formula, space group, method, remark, result
Sr₂K₂NiO₂Te₂, "I4/mmm, #139", DFT-PBEsol, not the ground state, C13 30.03 GPa; C33 78.87 GPa; C44 23.28 GPa; maximum site-projected spin moment 1.068 μ_B; ν_VRH 0.299; aggregate compressional wave velocity V_P 4.028 km/s
RbK₂NaBr₄, "P2/m, #10", QSGW, -, theoretical energy band gap 7.7 eV